First-principles data

FeNdO3 perovskite, at 300 K
functional: r2SCAN+U
lattice contribution to the thermal conductivity along a within one grain of size 100 nm: 3.4 W/mK
single-grain lattice thermal conductivity κ_l (b axis, 100 nm grain): 4.2 W/mK
κ_L along c in a single 100 nm grain: 3.9 W/mK

Ba4STe3 [No. 47], at 300 K
functional: r2SCAN+rVV10
lattice contribution to the thermal conductivity along a within one grain of size 100 nm: 1.5 W/mK
single-grain lattice thermal conductivity κ_l (b axis, 100 nm grain): 1.7 W/mK
κ_L along c in a single 100 nm grain: 1.4 W/mK

BTe [No. 166], at 300 K
functional: r2SCAN+rVV10
lattice contribution to the thermal conductivity along a within one grain of size 100 nm: 30 W/mK
single-grain lattice thermal conductivity κ_l (b axis, 100 nm grain): 30 W/mK
κ_L along c in a single 100 nm grain: 0.82 W/mK

Ba2N5NbW [No. 36], at 600 K
functional: r2SCAN meta-GGA
lattice contribution to the thermal conductivity along a within one grain of size 100 nm: 3.1 W/mK
single-grain lattice thermal conductivity κ_l (b axis, 100 nm grain): 0.86 W/mK
κ_L along c in a single 100 nm grain: 0.97 W/mK

Cl7CsTi2 [No. 11], at 300 K
functional: r2SCAN+U+rVV10
lattice contribution to the thermal conductivity along a within one grain of size 100 nm: 0.39 W/mK
single-grain lattice thermal conductivity κ_l (b axis, 100 nm grain): 1.2 W/mK
κ_L along c in a single 100 nm grain: 0.50 W/mK

monoclinic O4PbSe, at 300 K
functional: r2SCAN meta-GGA
lattice contribution to the thermal conductivity along a within one grain of size 100 nm: 0.96 W/mK
single-grain lattice thermal conductivity κ_l (b axis, 100 nm grain): 0.71 W/mK
κ_L along c in a single 100 nm grain: 0.80 W/mK

BBaBiO4 [No. 11], at 600 K
functional: r2SCAN meta-GGA
lattice contribution to the thermal conductivity along a within one grain of size 100 nm: 0.68 W/mK
single-grain lattice thermal conductivity κ_l (b axis, 100 nm grain): 1.7 W/mK
κ_L along c in a single 100 nm grain: 1.1 W/mK

Ga2Mg2N4Sr [No. 8], at 300 K
functional: r2SCAN meta-GGA
lattice contribution to the thermal conductivity along a within one grain of size 100 nm: 3.9 W/mK
single-grain lattice thermal conductivity κ_l (b axis, 100 nm grain): 9.1 W/mK
κ_L along c in a single 100 nm grain: 3.7 W/mK

Pb2UTeO8 [P21/c], at 300 K
functional: r2SCAN meta-GGA
lattice contribution to the thermal conductivity along a within one grain of size 100 nm: 1.7 W/mK
single-grain lattice thermal conductivity κ_l (b axis, 100 nm grain): 1.8 W/mK
κ_L along c in a single 100 nm grain: 1.9 W/mK

Mg3MnO4 [No. 47], at 600 K
functional: r2SCAN+U
lattice contribution to the thermal conductivity along a within one grain of size 100 nm: 7.4 W/mK
single-grain lattice thermal conductivity κ_l (b axis, 100 nm grain): 5.2 W/mK
κ_L along c in a single 100 nm grain: 5.2 W/mK

NbP2O7 [P21], at 300 K
functional: r2SCAN meta-GGA
lattice contribution to the thermal conductivity along a within one grain of size 100 nm: 2.3 W/mK
single-grain lattice thermal conductivity κ_l (b axis, 100 nm grain): 1.7 W/mK
κ_L along c in a single 100 nm grain: 2.0 W/mK

Ba3Mg2As4 [C2/m], at 600 K
functional: r2SCAN+rVV10
lattice contribution to the thermal conductivity along a within one grain of size 100 nm: 0.80 W/mK
single-grain lattice thermal conductivity κ_l (b axis, 100 nm grain): 1.3 W/mK
κ_L along c in a single 100 nm grain: 0.71 W/mK

LaO12Y7 [No. 24], at 300 K
functional: r2SCAN meta-GGA
lattice contribution to the thermal conductivity along a within one grain of size 100 nm: 4.5 W/mK
single-grain lattice thermal conductivity κ_l (b axis, 100 nm grain): 4.1 W/mK
κ_L along c in a single 100 nm grain: 4.3 W/mK

S4SeZn5 [No. 156], at 600 K
functional: r2SCAN meta-GGA
lattice contribution to the thermal conductivity along a within one grain of size 100 nm: 4.6 W/mK
single-grain lattice thermal conductivity κ_l (b axis, 100 nm grain): 4.6 W/mK
κ_L along c in a single 100 nm grain: 2.7 W/mK

Fe2O3 [No. 33], at 300 K
functional: r2SCAN+U
lattice contribution to the thermal conductivity along a within one grain of size 100 nm: 3.8 W/mK
single-grain lattice thermal conductivity κ_l (b axis, 100 nm grain): 2.8 W/mK
κ_L along c in a single 100 nm grain: 2.5 W/mK

monoclinic FeAsO4 [P21/c], at 600 K
functional: r2SCAN+U
lattice contribution to the thermal conductivity along a within one grain of size 100 nm: 2.0 W/mK
single-grain lattice thermal conductivity κ_l (b axis, 100 nm grain): 1.8 W/mK
κ_L along c in a single 100 nm grain: 2.5 W/mK

monoclinic CuF2 [No. 14], at 300 K
functional: r2SCAN meta-GGA
lattice contribution to the thermal conductivity along a within one grain of size 100 nm: 4.3 W/mK
single-grain lattice thermal conductivity κ_l (b axis, 100 nm grain): 5.1 W/mK
κ_L along c in a single 100 nm grain: 8.8 W/mK

CaAl2Se2S2 [Cccm], at 600 K
functional: r2SCAN meta-GGA
lattice contribution to the thermal conductivity along a within one grain of size 100 nm: 1.5 W/mK
single-grain lattice thermal conductivity κ_l (b axis, 100 nm grain): 0.68 W/mK
κ_L along c in a single 100 nm grain: 0.56 W/mK

Mn7Pd9 [No. 139], at 600 K
functional: r2SCAN meta-GGA
remark: metallic, and in good metals electrons carry most of the heat; by PBEsol, their part is 56 W/(m K) at 300 K; the lattice part leaves out scattering by electrons, so may be too high
lattice contribution to the thermal conductivity along a within one grain of size 100 nm: 2.4 W/mK
single-grain lattice thermal conductivity κ_l (b axis, 100 nm grain): 2.4 W/mK
κ_L along c in a single 100 nm grain: 2.6 W/mK

swedenborgite Be4NaO7Sb, at 600 K
functional: r2SCAN meta-GGA
lattice contribution to the thermal conductivity along a within one grain of size 100 nm: 5.4 W/mK
single-grain lattice thermal conductivity κ_l (b axis, 100 nm grain): 5.4 W/mK
κ_L along c in a single 100 nm grain: 4.5 W/mK

CaGeO6Pt [No. 163], at 300 K
functional: r2SCAN meta-GGA
lattice contribution to the thermal conductivity along a within one grain of size 100 nm: 8.2 W/mK
single-grain lattice thermal conductivity κ_l (b axis, 100 nm grain): 8.2 W/mK
κ_L along c in a single 100 nm grain: 2.5 W/mK

AlCr2MnSe6 [No. 146], at 300 K
functional: r2SCAN meta-GGA
remark: metallic, and in good metals electrons carry most of the heat; the lattice part leaves out scattering by electrons, so may be too high
lattice contribution to the thermal conductivity along a within one grain of size 100 nm: 2.9 W/mK
single-grain lattice thermal conductivity κ_l (b axis, 100 nm grain): 2.9 W/mK
κ_L along c in a single 100 nm grain: 3.6 W/mK

Ba2GeS3F2 [Pnma], at 600 K
functional: r2SCAN meta-GGA
lattice contribution to the thermal conductivity along a within one grain of size 100 nm: 1.5 W/mK
single-grain lattice thermal conductivity κ_l (b axis, 100 nm grain): 0.96 W/mK
κ_L along c in a single 100 nm grain: 0.94 W/mK

Cs8Ta6O19 [I4/m], at 600 K
functional: r2SCAN meta-GGA
lattice contribution to the thermal conductivity along a within one grain of size 100 nm: 0.38 W/mK
single-grain lattice thermal conductivity κ_l (b axis, 100 nm grain): 0.38 W/mK
κ_L along c in a single 100 nm grain: 0.42 W/mK